DFT results

monoclinic indium(II) sulfide (space group C2/m, No. 12) | r2SCAN+rVV10 shifted to the HSE06 gap | zero-frequency electronic refractive index: 2.87 | electronic dielectric constant: 8.27 | real part of the complex refractive index at 589 nm: 3.29 | long-wavelength birefringence: 0.380 | Δn(589 nm): 0.718 | direct absorption onset at α = 1 μm⁻¹: 2.29 eV
orthorhombic yttrium diselenide (space group Immm, No. 71) | r2SCAN+rVV10 shifted to the HSE06 gap | zero-frequency electronic refractive index: 2.72 | electronic dielectric constant: 7.40 | real part of the complex refractive index at 589 nm: 2.93 | long-wavelength birefringence: 0.248 | Δn(589 nm): 0.285 | direct absorption onset at α = 1 μm⁻¹: 1.67 eV
K3LaY2Te6 (space group C2/m) | r2SCAN shifted to the HSE06 gap + spin-orbit coupling | zero-frequency electronic refractive index: 2.46 | electronic dielectric constant: 6.04 | real part of the complex refractive index at 589 nm: 2.76 | long-wavelength birefringence: 0.163 | Δn(589 nm): 0.298 | direct absorption onset at α = 1 μm⁻¹: 2.61 eV
YCuZnAs2 (space group P3m1) | r2SCAN shifted to the HSE06 gap | zero-frequency electronic refractive index: 3.88 | electronic dielectric constant: 15.0 | real part of the complex refractive index at 589 nm: 4.80 | long-wavelength birefringence: 0.106 | Δn(589 nm): 0.291 | direct absorption onset at α = 1 μm⁻¹: 1.32 eV
Tl2OsI2Br4 (space group C2/m) | r2SCAN+rVV10 shifted to the HSE06 gap | zero-frequency electronic refractive index: 2.58 | electronic dielectric constant: 6.68 | real part of the complex refractive index at 589 nm: 2.92 | long-wavelength birefringence: 0.052 | Δn(589 nm): 0.353 | direct absorption onset at α = 1 μm⁻¹: 1.24 eV
Ba2Sb2O5 (space group Pnma) | r2SCAN shifted to the HSE06 gap | zero-frequency electronic refractive index: 1.96 | electronic dielectric constant: 3.85 | real part of the complex refractive index at 589 nm: 2.03 | long-wavelength birefringence: 0.081 | Δn(589 nm): 0.128 | constringence: 17
triclinic strontium indium chromium fluoride (SrIn2CrF8) (space group P-1, No. 2) | r2SCAN+U shifted to the HSE06 gap | zero-frequency electronic refractive index: 1.66 | electronic dielectric constant: 2.75 | real part of the complex refractive index at 589 nm: 1.69 | long-wavelength birefringence: 0.151 | Δn(589 nm): 0.186 | constringence: 24
orthorhombic cesium gallium hydride (CsGaH2) (space group Pnma, No. 62) | r2SCAN shifted to the HSE06 gap | zero-frequency electronic refractive index: 2.20 | electronic dielectric constant: 4.85 | real part of the complex refractive index at 589 nm: 3.08 | long-wavelength birefringence: 0.639 | Δn(589 nm): 2.462 | direct absorption onset at α = 1 μm⁻¹: 1.95 eV
CsSr2UO5 (space group Immm) | r2SCAN+U shifted to the HSE06 gap | zero-frequency electronic refractive index: 1.88 | electronic dielectric constant: 3.53 | real part of the complex refractive index at 589 nm: 1.91 | long-wavelength birefringence: 0.075 | Δn(589 nm): 0.081 | constringence: 37
CsNaHgTe2 (space group I-4m2) | r2SCAN+rVV10 shifted to the HSE06 gap | zero-frequency electronic refractive index: 2.68 | electronic dielectric constant: 7.20 | real part of the complex refractive index at 589 nm: 3.20 | long-wavelength birefringence: 0.100 | Δn(589 nm): 0.215 | direct absorption onset at α = 1 μm⁻¹: 1.20 eV
orthorhombic magnesium cadmium selenide (MgCd2Se3) (space group Imm2, No. 44) | r2SCAN+rVV10 shifted to the HSE06 gap | zero-frequency electronic refractive index: 2.33 | electronic dielectric constant: 5.43 | real part of the complex refractive index at 589 nm: 2.56 | long-wavelength birefringence: 0.003 | Δn(589 nm): 0.035 | direct absorption onset at α = 1 μm⁻¹: 2.22 eV
tetragonal LiCa2NS (space group P4/mmm, No. 123) | r2SCAN shifted to the HSE06 gap | zero-frequency electronic refractive index: 2.23 | electronic dielectric constant: 4.96 | real part of the complex refractive index at 589 nm: 2.42 | long-wavelength birefringence: 0.173 | Δn(589 nm): 0.299 | direct absorption onset at α = 1 μm⁻¹: 2.16 eV